DFT results

We ran r2SCAN+rVV10 on Mn2CrSbS6 (P-1, no. 2) and found that its volume is 20.1 Å³ per atom.

We ran r2SCAN+rVV10 on Zn4As2Se (P42/nmc, no. 137) and found that its volume is 20.6 Å³ per atom.

When SrCuScTe3 (Cmcm, no. 63) is calculated with r2SCAN+rVV10, the volume is 27.5 Å³ per atom.

We ran r2SCAN+U on Mn3Ti2TcO9 (P3c1, no. 158) and found that its volume is 10.8 Å³ per atom.

We ran r2SCAN+U on BiW2O7 (P-1, no. 2) and found that its volume is 13.3 Å³ per atom.

When NiRuTaTe2 (Pnma) is calculated with r2SCAN+rVV10, the volume is 20.2 Å³ per atom.

When Ba2TiSiP4 (I-4, no. 82) is calculated with r²SCAN, the volume is 26.6 Å³ per atom.

We ran r²SCAN on PON (C2) and found that its volume is 9.6 Å³ per atom.

When BaTi2Se5 (Cm, no. 8) is calculated with r²SCAN, the volume is 25.2 Å³ per atom.

We ran r2SCAN+rVV10 on Ni3CoV4Te8 (Pm) and found that its volume is 22.0 Å³ per atom.

When Ba3Mn4Hg2As4 (I4/mmm, no. 139) is calculated with r²SCAN, the volume is 25.8 Å³ per atom.

We ran r²SCAN on KFe4Sb12 (Im-3, no. 204) and found that its volume is 23.3 Å³ per atom.